Calculated properties

orthorhombic BeHF in I2_12_12_1, #24, (100) in-plane biaxial strain of -3%, no out-of-plane cell relaxation by r²SCAN → energy relative to the unstrained cell 4.241 meV/atom, mean in-plane stress, positive in tension -2.283 GPa
stannite HgCu2GeS4 in I-42m, #121, (110) in-plane biaxial strain of +1% by r²SCAN → energy relative to the unstrained cell 1.659 meV/atom, mean in-plane stress, positive in tension 1.325 GPa
4H-silver in P6_3/mmc, #194, (0001) in-plane biaxial strain of +2%, no out-of-plane cell relaxation by PBEsol (remark: doubtful) → energy relative to the unstrained cell 10.18 meV/atom
orthorhombic SnCa2Se2S in Imm2, #44, (001) in-plane biaxial strain of +2.25%, no out-of-plane cell relaxation by PBEsol → energy relative to the unstrained cell 9.829 meV/atom, mean in-plane stress, positive in tension 2.659 GPa